DFT results

crystal; symmetry; functional; electron effective mass m* [m0]
Na5UO5; C2/m; r2SCAN+U; 0.79
FrK2Au3Bi2; R-3m; r2SCAN+rVV10; 0.21
Cs5AuBi2; R-3m; r2SCAN+rVV10; 0.21
Ca2ZnAsP; Cmc21; r²SCAN; 0.36
Na5AcO4; C2/m; r²SCAN; 0.38
RhSbS3; Pnma; r²SCAN; 0.75
Cs3MnCl5; I4/mcm; r2SCAN+U+rVV10; 26.00
NiMnSc2O6; P21/c; r2SCAN+U; 3.30
AlCrWO6; P-31c; r2SCAN+U; 2.00
Cs6Cd2O5; Cm; r2SCAN+rVV10; 0.46
MgHgSnS4; Imma; r²SCAN; 0.14
InHfNbO6; P-31c; r²SCAN; 0.98
Ba3CoO5; I4/mcm; r2SCAN+U; 6.90
CdGa2Se2S2; C2; r2SCAN+rVV10; 0.21
Fr2LiGa3F12; R-3m; r²SCAN; 0.51
Rb2ICl; R-3m; r2SCAN+rVV10; 0.39
CrF3; R-3; r2SCAN+U+rVV10; 6.30
CaCuO2; C2/m; r²SCAN; 9.60
NaBeScTe3; Cmcm; r2SCAN+rVV10; 0.59
RbYZnBr6; P312; r2SCAN+rVV10; 0.74
Li8ReO6; R-3; r²SCAN; 5.90
HfSnF6; P2/c; r2SCAN+rVV10; 1.20
Ca6N3IF2; P-3m1; r²SCAN; 0.51
Sc2O(TeO3)2; C2/c; r²SCAN; 2.10